First-principles data

LDA predicts that NbC in Fm-3m (lattice fixed to that of ZrC) has an electronic density of states near the Fermi level (within about 0.2 eV) of 0.420 states/eV per atom and a mean Fermi velocity ⟨v_F⟩ of 7.291 10⁵ m/s.
LDA gives VNbTa2Si2 in Amm2 (pressure: 6 GPa) an electronic density of states near the Fermi level (within about 0.2 eV) of 0.507 states/eV per atom.
WC gives hcp Ir in P63/mmc (-3% biaxial strain in the (11-20) plane) an electronic density of states near the Fermi level (within about 0.2 eV) of 1.209 states/eV per atom.
PBE+D3(BJ) gives Se in C2/m (remark: doubtful) an electronic density of states near the Fermi level (within about 0.2 eV) of 0.177 states/eV per atom.
r²SCAN predicts that WTiO4 in Cmmm (pressure: 8 GPa) has an electronic density of states near the Fermi level (within about 0.2 eV) of 0.563 states/eV per atom.
PW91 predicts that HfTaNbC3 in P3m1 has an electronic density of states near the Fermi level (within about 0.2 eV) of 0.279 states/eV per atom.
PBEsol predicts that AgInCuSn in Pm ((001) in-plane biaxial strain of +2.4%) has an electronic density of states near the Fermi level (within about 0.2 eV) of 0.349 states/eV per atom and an E_strain of 4.516 meV atom⁻¹.
r²SCAN predicts that InGaAsSb in R3m ((0001) in-plane biaxial strain of +1.2%) has an electronic density of states near the Fermi level (within about 0.2 eV) of 0.081 states/eV per atom.